According to r2SCAN+rVV10, a substrate-free Hf0.5Zr0.5O2 film with a thickness of 10 cation layers, cut parallel to the (111) plane of the polar Pca21 crystal (spontaneous polarization along c, Hf/Zr/Hf/Zr plane sequence, 4 H2O/45 Å² adsorbed on each face, 1 H⁺/45 Å² shifted from the + face to the − face) (remark: not checked against measurements) has an average bond length of 3-fold coordinated O at the positive polar surface of 2.13 Å, an average Bader charge of 3-fold coordinated O on the positive polar surface of -1.31 e, an average bond length of 4-fold coordinated O at the positive polar surface of 2.20 Å, an average Bader charge of 4-fold coordinated O on the positive polar surface of -1.34 e, a mean metal–OH distance for OH bonded to 1 metal atom at the positive polar face of 2.19 Å and an average Bader charge qB of OH attached to 1 cation on the positively polarised face of -0.72 e.
At the r2SCAN+rVV10 level, an antipolar Pbca HfO2 (010) slab in vacuum (6 cation layers) (planes indexed using lattice constants 10.0, 5.2, 5.0 Å, surface oxygen replaced by NH, 2 on each face of the 50 Å² cell) (remark: not checked against measurements) shows an average surface M–O_3c bond length of 2.08 Å, an average Bader charge of 3-fold coordinated surface O of -1.32 e, an average surface M–O_4c bond length of 2.25 Å and an average Bader charge of 4-fold coordinated surface O of -1.37 e.
According to r2SCAN+rVV10, a free-standing (001) film of 6 cation layers cut from brookite (Pbca) TiO2 (indexed on a 9.2 × 5.4 × 5.1 Å cell, with 1 × (3 O replaced by 2 N) on each face per 50 Å² cell) (remark: not checked against measurements) has an average surface M–O_3c bond length of 1.96 Å and an average Bader charge of 3-fold coordinated surface O of -1.22 e.
At the r2SCAN+rVV10 level, a free-standing (010) nanosheet of β-Ga2O3 (C2/m) containing 10 layers of cations (Miller indices refer to a 12.2 × 3.0 × 5.8 Å cell, 2 O per 69 Å² cell on each surface replaced by 2 Cl each) (remark: not checked against measurements) shows an average surface M–O_3c bond length of 1.91 Å and an average Bader charge of 3-fold coordinated surface O of -1.26 e.
At the r2SCAN+rVV10 level, an unsupported orthorhombic GeO2(110) film (α-PbO2 type, Pbcn, 4 cation layers) (Miller indices referred to a 4.3 × 5.3 × 4.8 Å cell, 3 H2O adsorbed per 33 Å² surface cell on each side) (remark: not checked against measurements) shows an average surface M–O_3c bond length of 1.89 Å, an average Bader charge of 3-fold coordinated surface O of -1.30 e, an average bond length of surface OH bonded to 1 metal atom of 1.83 Å, an avg. OH Bader charge (at the surface, bound to 1 cation) of -0.63 e, an average bond length d_avg between surface OH and its 2 coordinating cations of 1.91 Å and a ⟨q_Bader⟩ of μ_2-OH at the surface of -0.63 e.